DFT-LDA gives FeCo2Si in P4/mmm, no. 123 (in the FeCo2Ga lattice) an orbital magnetic moment of the most magnetic element of 0.100 μ_B.
DFT (PBEsol) predicts that quaternary Heusler CrFeCoGe in F-43m (+1.6% biaxial strain in the (001) plane, other dimensions held) has an orbital magnetic moment of the most magnetic element of -0.008 μ_B, an E(ε) − E(0) of 8.322 meV/atom and an average of the two in-plane principal stresses (tension taken as positive) of 7.311 GPa.
r2SCAN meta-GGA gives VMnCoPt in Pmmm (remark: doubtful) an orbital magnetic moment of the most magnetic element of 0.019 μ_B, a Poisson's ratio (Voigt–Reuss–Hill average) of 0.257, a polycrystalline longitudinal elastic wave velocity vl of 5.069 km/s, an aggregate shear-wave velocity VS of 2.898 km/s and a Debye temperature derived from elastic moduli of 404.0 K.
DFT-LDA gives CrAu3 in I4/mmm, no. 139 an orbital magnetic moment of the most magnetic element of -0.040 μ_B, a Poisson's ratio (Voigt–Reuss–Hill average) of 0.367, a polycrystalline longitudinal elastic wave velocity vl of 3.860 km/s, an aggregate shear-wave velocity VS of 1.770 km/s and a Debye temperature derived from elastic moduli of 236.5 K.
DFT (PBEsol) gives Rh3Co in Pm-3m, no. 221 (uniaxially strained by +0.75% along [110]) an orbital magnetic moment of the most magnetic element of 0.086 μ_B, an E(ε) − E(0) of 0.745 meV/atom and an applied uniaxial stress (σ > 0 for tension) of 2.786 GPa.
DFT (PBEsol) predicts that MnCo2Al in Fm-3m, no. 225 (biaxially strained by +0.75% in the (001) plane) has an orbital magnetic moment of the most magnetic element of 0.015 μ_B, an E(ε) − E(0) of 1.060 meV/atom and an average of the two in-plane principal stresses (tension taken as positive) of 2.033 GPa.
rVV10 predicts that MnCoAl2 in P4/mmm, no. 123 has an orbital magnetic moment of the most magnetic element of 0.022 μ_B.
DFT-LDA gives Pd6NiBi in P4/mmm, no. 123 an orbital magnetic moment of the most magnetic element of 0.068 μ_B, a Poisson's ratio (Voigt–Reuss–Hill average) of 0.394, a polycrystalline longitudinal elastic wave velocity vl of 4.406 km/s, an aggregate shear-wave velocity VS of 1.842 km/s and a Debye temperature derived from elastic moduli of 252.8 K.